Compound, Case, Functional, ECN of Nb, Average bond length of Nb [Å], ECN of Hf, Average bond length of Hf [Å], ECN of Ba, Average bond length of Ba [Å]
non-polar orthorhombic HfO₂ (space group Pbcn) co-doped with 3.12 cat.% Ba and 6.25 cat.% Nb, "stress-free, one quasi-random Hf29Nb2BaO64 cell", r²SCAN+rVV10, 5.7, 2.009, 5.8, 2.081, 6.7, 2.533